Computed values

r²SCAN+rVV10 gives NbMoSeTe3 (space group P3m1) (under biaxial strain of +3% in the (0001) plane, other dimensions fixed) (remark: without LO-TO splitting) a highest Γ-point phonon frequency of 277 1/cm.

HSE06 predicts that B12SiC (space group R3m) (remark: doubtful: the cell and its end members may not have kept one structure) has a mixing energy relative to B6C and B6Si in the R-3m structure of 16.92 meV atom⁻¹.